{"formula": "ScPt2Ga", "sg": "P4/mmm", "xc": "HSE06 hybrid DFT", "frequency of the lowest Γ-point optical mode (negative values denote imaginary frequencies) [cm⁻¹]": 89.09}
{"formula": "RePd₂", "sg": "Cmcm, orthorhombic", "case": "same cell size and shape as ReNi₂", "xc": "r2SCAN meta-GGA", "frequency of the lowest Γ-point optical mode (negative values denote imaginary frequencies) [cm⁻¹]": 157.3}
{"formula": "fct CoPt", "case": "uniaxial strain ε = +1% along [001]", "xc": "SevenNet-l3i5 (machine-learned potential)", "frequency of the lowest Γ-point optical mode (negative values denote imaginary frequencies) [cm⁻¹]": 129.2}
{"formula": "In₇P₅As₂", "sg": "R3m, rhombohedral", "xc": "r2SCAN meta-GGA", "frequency of the lowest Γ-point optical mode (negative values denote imaginary frequencies) [cm⁻¹]": 28.92}
{"formula": "CaAlF₆", "sg": "Fm3̄m, cubic", "xc": "SevenNet-l3i5 (machine-learned potential)", "frequency of the lowest Γ-point optical mode (negative values denote imaginary frequencies) [cm⁻¹]": -39.04}
{"formula": "MoIr₃", "sg": "P6₃/mmc, hexagonal", "case": "under biaxial strain of -1.2% in the (112̄0) plane", "xc": "DFT (PBEsol)", "frequency of the lowest Γ-point optical mode (negative values denote imaginary frequencies) [cm⁻¹]": 106.1}
{"formula": "VTiTaO₆", "sg": "P4₂nm, tetragonal", "xc": "MACE-MPA-0 (machine-learned potential)", "frequency of the lowest Γ-point optical mode (negative values denote imaginary frequencies) [cm⁻¹]": 31.56}
{"formula": "Mg₂AgInSe₄", "sg": "I4̄2m, tetragonal", "case": "under biaxial strain of -0.75% in the (100) plane", "xc": "HSE06 hybrid DFT", "frequency of the lowest Γ-point optical mode (negative values denote imaginary frequencies) [cm⁻¹]": 48.65}
{"formula": "calcium peroxide (CaO₂)", "sg": "Immm, orthorhombic", "xc": "r2SCAN meta-GGA", "frequency of the lowest Γ-point optical mode (negative values denote imaginary frequencies) [cm⁻¹]": 235.4, "κ_l,avg (300 K) [W m⁻¹ K⁻¹]": 13.53, "κ_l,avg (300 K, no isotope scattering) [W m⁻¹ K⁻¹]": 13.67}
{"formula": "CsZnI₃", "sg": "Cmc2₁, orthorhombic", "xc": "PET-MAD-S 1.6 (machine-learned potential)", "frequency of the lowest Γ-point optical mode (negative values denote imaginary frequencies) [cm⁻¹]": 17.87}
{"formula": "PbCdSnTe₃", "sg": "P3m1, trigonal", "xc": "HSE06 hybrid DFT", "frequency of the lowest Γ-point optical mode (negative values denote imaginary frequencies) [cm⁻¹]": 23.05}
{"formula": "CdZn₂STe₂", "sg": "I4̄m2, tetragonal", "case": "uniaxial strain ε = -3% along [001]", "xc": "DFT (PBEsol)", "frequency of the lowest Γ-point optical mode (negative values denote imaginary frequencies) [cm⁻¹]": 36.86}
{"formula": "lutetium tantalate (LuTaO₄)", "sg": "P2/c, monoclinic", "xc": "DFT (PBEsol)", "frequency of the lowest Γ-point optical mode (negative values denote imaginary frequencies) [cm⁻¹]": 99.46}
{"formula": "HgZn₄STe₄", "sg": "R3m, rhombohedral", "case": "+1% axial strain along [11̄00] at fixed cross-section", "xc": "r2SCAN meta-GGA", "frequency of the lowest Γ-point optical mode (negative values denote imaginary frequencies) [cm⁻¹]": 19.54}
{"formula": "ordered Sc₀.₅In₀.₅N", "sg": "I4₁/amd, tetragonal", "case": "under an applied pressure of 7.5 GPa", "xc": "DFT (PBEsol)", "frequency of the lowest Γ-point optical mode (negative values denote imaginary frequencies) [cm⁻¹]": 145.5, "κ_l,avg (300 K) [W m⁻¹ K⁻¹]": 16.84, "lattice thermal conductivity perpendicular to the c axis at 300 K [W m⁻¹ K⁻¹]": 17.44, "lattice thermal conductivity κ_L along c at 300 K [W m⁻¹ K⁻¹]": 15.64, "κ_l,avg (300 K, no isotope scattering) [W m⁻¹ K⁻¹]": 16.85}
{"formula": "Hg3Cu", "sg": "I4/mmm", "xc": "HSE06 hybrid DFT", "frequency of the lowest Γ-point optical mode (negative values denote imaginary frequencies) [cm⁻¹]": 25.20}
{"formula": "TiCuAg", "sg": "I4mm, tetragonal", "xc": "r2SCAN meta-GGA", "frequency of the lowest Γ-point optical mode (negative values denote imaginary frequencies) [cm⁻¹]": 168.5}
{"formula": "PtPbF₆", "sg": "R3̄, rhombohedral", "case": "same cell size and shape as NiPbF₆", "xc": "DFT (PBEsol)", "frequency of the lowest Γ-point optical mode (negative values denote imaginary frequencies) [cm⁻¹]": 80.75}
{"formula": "HfPd2Mn", "sg": "I4/mmm", "xc": "DFT (PBEsol)", "remark": "doubtful: differences from other cells or methods may come from unequal k-meshes, smearings or other settings", "frequency of the lowest Γ-point optical mode (negative values denote imaginary frequencies) [cm⁻¹]": 137.3}
{"formula": "ScHf3C2S2", "sg": "P3m1", "xc": "SevenNet-0 (machine-learned potential)", "frequency of the lowest Γ-point optical mode (negative values denote imaginary frequencies) [cm⁻¹]": 54.62}
{"formula": "Na₄Be₄AsP₃", "sg": "I4mm, tetragonal", "xc": "r2SCAN meta-GGA", "frequency of the lowest Γ-point optical mode (negative values denote imaginary frequencies) [cm⁻¹]": 141.3, "mean high-frequency relative permittivity": 6.818, "polarization-averaged long-wavelength refractive index": 2.611}
{"formula": "L12 PtNi₃", "sg": "Pm3̄m, cubic", "case": "under biaxial strain of -2% in the (110) plane", "xc": "MEAM (force field)", "frequency of the lowest Γ-point optical mode (negative values denote imaginary frequencies) [cm⁻¹]": 159.8}
{"formula": "CdBe₄S₄Se", "sg": "I4̄m2, tetragonal", "xc": "DFT (PBEsol)", "frequency of the lowest Γ-point optical mode (negative values denote imaginary frequencies) [cm⁻¹]": 62.37, "mean high-frequency relative permittivity": 5.810, "polarization-averaged long-wavelength refractive index": 2.410, "Δn (n_e − n_o)": 0.056}
{"formula": "InGa2Al3As6", "sg": "P3m1", "xc": "DFT (PBEsol)", "frequency of the lowest Γ-point optical mode (negative values denote imaginary frequencies) [cm⁻¹]": 32.66}
{"formula": "Al₄NAs₂Sb", "sg": "I4̄, tetragonal", "xc": "DFT-LDA", "frequency of the lowest Γ-point optical mode (negative values denote imaginary frequencies) [cm⁻¹]": 100.5}
{"formula": "AuSbO4", "sg": "I-4", "xc": "MACE-MPA-0 (machine-learned potential)", "remark": "doubtful: it relaxed to a cell whose proportions differ from the given one's by over 8%", "frequency of the lowest Γ-point optical mode (negative values denote imaginary frequencies) [cm⁻¹]": 138.1}
{"formula": "ZrPd₂", "sg": "Fddd, orthorhombic", "xc": "PET-OMat-S (machine-learned potential)", "frequency of the lowest Γ-point optical mode (negative values denote imaginary frequencies) [cm⁻¹]": 37.41}
{"formula": "Al3Ga2PAs4", "sg": "Imm2", "xc": "DFT (PBEsol)", "frequency of the lowest Γ-point optical mode (negative values denote imaginary frequencies) [cm⁻¹]": 65.34}
{"formula": "NbPt", "sg": "Pmma", "case": "+5.4% shear strain between [010] and [001]", "xc": "DFT (PBEsol)", "frequency of the lowest Γ-point optical mode (negative values denote imaginary frequencies) [cm⁻¹]": 88.15}
{"formula": "Si2CGe", "sg": "Fmm2", "case": "-2.4% uniaxial strain along [001], other dimensions held", "xc": "HSE06 hybrid DFT", "frequency of the lowest Γ-point optical mode (negative values denote imaginary frequencies) [cm⁻¹]": 156.5}
{"formula": "In₅Al₂P₄As₃", "sg": "R3m, rhombohedral", "case": "under biaxial strain of +1.6% in the (0001) plane", "xc": "DFT (PBEsol)", "frequency of the lowest Γ-point optical mode (negative values denote imaginary frequencies) [cm⁻¹]": 29.16}
{"formula": "AgBiSTe", "sg": "R3m, rhombohedral", "xc": "r2SCAN meta-GGA", "frequency of the lowest Γ-point optical mode (negative values denote imaginary frequencies) [cm⁻¹]": 54.87}